DFT results

## LaFe₂Ga (P6₃/mmc, hexagonal)
r²SCAN results
theoretical band gap: 0.0 eV

## SrRu₂S₆ (P3̄1m, trigonal)
GGA-PBEsol results
theoretical band gap: 0.0 eV

## TiPt₇ (I4/mmm, tetragonal), +1% biaxial strain in the (001) plane
BEEF-vdW results
theoretical band gap: 0.0 eV

## AgHgInTe₃ (Cm, monoclinic)
PBE0-1/3 results
theoretical band gap: 1.4 eV